We ran PBEsol on HSE06 bands + SOC on ordered Sn0.25Si0.25Ge0.5 (P-4m2) (-2.25% isotropic strain within the (001) plane) (remark: doubtful) and found that its hole mobility at 300 K (mean over directions) is 4035 cm²/(V s) and its hole mobility at 300 K (normal to the strained plane) is 3943 cm²/(V s).